Calculated properties

With rev-vdW-DF2, we obtain for the band of the symmetric Si-C stretch of CH3 bonded to Ru and Si (one mode per cell) at the reacting site before the step SiMe3* → SiMe2* + Me* (earlier: SiMe3(NMe2) dissociates at its bond to NMe2) on bare Ru(0001) (1.0 nm² cell) (remark: such values missed their lab check in r2SCAN+rVV10) a vibrational frequency in the harmonic approximation of 556 1/cm. With ωB97X-D3(BJ), we obtain for an intermediate of the gas-phase ligand exchange Co(Me-amd)2 + BH3 → CoH(Me-amd) + BH2N(C(CH3)(NCH3))(CH3) (quartet, with both the old and the new bonds; Me-amd: N,N'-dimethylacetamidinate) a B–N separation for the bond created by the reaction of 1.54 angstrom and a B-N Mayer bond order (bond formed by the reaction) of 0.87. Calculations on a C atom (bonded to 2 H, N and C; one of 3 alike) of intact adsorbed Zr(NEtMe)4 on bare monoclinic ZrO2(-111) (coverage 0.75 per nm²) with HSE06 ΔSCF on r²SCAN+rVV10 geometries (remark: not checked against measurements) yield a ΔE_B(C 1s) relative to gas-phase tetrakis(ethylmethylamino)zirconium (C bonded to 2 H, N and C) of -0.47 eV. Calculations on an ordered monolayer of the silanetriol C11H26O3Si (O-H* + R-Si(OH)3 → O-Si(OH)2R* + H2O, R = undecyl) on fully OH-capped 4H-SiC(0001) surface, one OH per topmost Si (4.07 molecules/nm², 1 per cell) with rev-vdW-DF2 (remark: this kind of calculation missed its lab check; on the hexagonally stacked one of this polytype's two terraces; the silanes aren't cross-linked) yield a d_SAM (top uncoated-surface atom to top adsorbate atom, excl. H) of 12.1 angstrom. With r²SCAN + one-dimensional multiphonon theory with HSE06 coupling, we obtain for Al at the Y position (Al_Y) in cubic Y2O3 (Ia-3, no. 206) (Y site in a shell of 6 O, mean radius 2.28 Å, charge states +2 and +1 with net moments of 2 μB and 1 μB respectively) (remark: one charge would lose its carrier to a band; the host also self-traps holes; from an extrapolated curve; such values missed their lab check badly, and real capture can be far faster) a hole-capture cross section of the +1 charge state at room temperature, direct multiphonon process of 2.2e-22 cm². With DFT (PBEsol), we obtain for a foreign Cu atom on the (111) crystal face of cubic Al (Fm-3m, no. 225) (surface: vicinal (332) (unreconstructed), step: B (close-packed, triangular microfacet), terrace width: 13.1 Å, line density: 1 Cu/8.5 Å of step, site: substitutional Cu_Al in the step edge) (remark: converged only to about 0.04 eV) a ΔΦ relative to the clean surface of 0.02 eV. With HSE06 hybrid DFT, we obtain for Bi at the Mo position (Bi_Mo) in 3R-MoS2 (R3m, no. 160) a shortest Bi–S separation, defect charge 0 of 2.61 angstrom, an off-center displacement of Bi (charge state 0) of 0.04 angstrom, a shortest Bi–S separation, defect charge -1 of 2.61 angstrom, an off-center displacement of Bi (charge state -1) of 0.02 angstrom, a shortest Bi–S separation, defect charge -2 of 2.64 angstrom and an off-center displacement of Bi (charge state -2) of 0.02 angstrom. Calculations on an O atom (in OH; bonded to H, and to C of the surface; donating an H bond to O) of reacted atomic O (turned into OH (with H from the slab, on C)) on OCH3-terminated α-cristobalite SiO2(101) (4.9 OCH3/nm²) (coverage 0.61 × 10¹⁴ cm⁻²) with PBEsol ΔSCF on r²SCAN+rVV10 geometries (remark: its lab check passed, but had no case like this; other products may be lower) yield an O 1s BE (vs. E_vac of the adsorbate-free surface, one-point calibration to experiment) of 537.25 eV and an O 1s BE shift from the substrate signal of 0.39 eV. Calculations on a short-circuited Ir(111)/Hf0.5Zr0.5O2(111)/Ir(111) capacitor with the film in the ferroelectric Pca2_1 phase (6 cation planes thick, ordered alloy, fcc Ir strained to fit the film, abrupt single-domain model, polarization counted from cubic fluorite, with 1/2 O added for each outermost cation at its top interface, polarized away from the top interface, at the interface that the polarization points away from) with r²SCAN+rVV10 (remark: not checked against measurements) yield an area-normalised count of contacts from film oxygen to electrode iridium of 17.7 per nm², a minimum d(O–Ir) across the interface (film O, electrode Ir) of 2.01 angstrom, a ⟨d⟩ of O(film)–Ir(electrode) contacts of 2.08 angstrom, an area-normalised count of contacts from film hafnium to electrode iridium of 4.4 per nm², a minimum d(Hf–Ir) across the interface (film Hf, electrode Ir) of 3.43 angstrom and a ⟨d⟩ of Hf(film)–Ir(electrode) contacts of 3.53 angstrom. With r2SCAN meta-GGA, we obtain for an In atom (bonded to 4 O at 2.08 to 2.13 Å) in amorphous In2O3 (a-In2O3) (no defects, quench #7) (remark: such values missed their lab check, which had only other elements; a learned potential made the glass) a C_Q(¹¹⁵In) of 301 MHz and an asymmetry η_Q of the quadrupole coupling tensor of 0.42. With DD-r²SCAN, we obtain for substitutional Ni (Ni_Ge) in diamond-cubic Ge (charge-state-specific ground-state geometry) (remark: the spin is unsure) an E(2-/-) - E_VBM of 0.39 eV, a pressure coefficient of ε(-1/-2) − E_V of 23 meV/GPa and a linear pressure coefficient of E_CBM − ε(-1/-2) of 26 meV/GPa. In experiments on Ge (Fd-3m), the defect level above the valence band is 0.22 eV (for Ni, double acceptor, first ionisation level). With HSE06 hybrid DFT, we obtain for In on Ga's site next to Zn on Ga's site in β-Ga2O3 (C2/m) (charge 0, spin 1/2, on the Ga site with 4 O at a mean 1.84 Å and the Ga site with 6 O at a mean 2.00 Å, about Cs symmetry, nucleus: Ga with 4 O at 1.83 to 1.87 Å, 4.44 Å from the atom with the most spin, mean of 2 alike) (remark: the isotropic part lacks core polarization) a principal value of A(⁶⁹Ga) closest to zero of -1.84 MHz, an intermediate-magnitude principal value of the ⁶⁹Ga hyperfine tensor of -3.91 MHz and a ⁶⁹Ga principal hyperfine coupling constant (largest in magnitude) of -4.20 MHz. With r2SCAN meta-GGA, we obtain for an O atom (bonded to 2 In and 2 Zn; 2.92 Å from the defect) at an O vacancy with one H 3.2 Å away (charge -1; as H on metal; the missing O was bonded to 4 Zn; the metals nearest to the vacant site are Zn at 1.5 Å, Zn at 1.6 Å, Zn at 2.0 Å, Zn at 2.7 Å and Zn at 3.2 Å) in amorphous InZnO_x (In/Zn = 1/3) (remark: not checked against measurements; a learned potential made the glass; it may ionize in a larger cell; metals trap two of the electrons, and in HSE06 such forms are almost never as stable as charge +1; without the cell's charged background, about 0.2 eV higher per unit of positive charge; with the core hole its sign may differ) an O 1s binding energy shift without final-state effects, relative to the O average in the defect-free film of -0.07 eV and a change in the atom's initial-state O 1s binding energy on introducing the defect of -0.23 eV. With RPBE on rescaled r²SCAN geometries, we obtain for Br at an interstitial site (Br_i) in cubic CoSi (P213, no. 198) (HBr and H2 partial pressures of 1 bar each, compound formation neglected) (remark: not checked against measurements; the small cell strains the interstitial, raising its energy) a log₁₀ c_eq (dissolved Br atoms per host atom, T = 100 °C) of -150.7, a log₁₀ c_eq (dissolved Br atoms per host atom, T = 400 °C) of -85.9 and a log₁₀ c_eq (dissolved Br atoms per host atom, T = 800 °C) of -55.8. With B3LYP-D4/C-PCM, we obtain for the aqueous cleavage of the Si-N bond of SiF3-N(SiH3)2 (a cluster model of silicon nitride) by water (2 further explicit waters, in pure water, associative path) (remark: this method missed its lab check; ωB97M-V's Si-N barriers are far below those from measured etch rates) an increase in Gibbs energy at 25 °C across the pair of points setting the barrier in ωB97M-V of 48.5 kJ/mol. With binary-encounter-Bethe (BEB) theory on Hartree-Fock orbitals with an ωB97M-V threshold, we obtain for gaseous Pt(CO)3(py) (name: tricarbonyl(pyridine)platinum) (remark: not checked against measurements) a 70 eV total electron ionisation (EI) cross-section of 25.1 Å², a 100 eV total electron ionisation (EI) cross-section of 25.1 Å², a 200 eV total electron ionisation (EI) cross-section of 20.8 Å², a 500 eV total electron ionisation (EI) cross-section of 12.7 Å² and a 1000 eV total electron ionisation (EI) cross-section of 7.81 Å².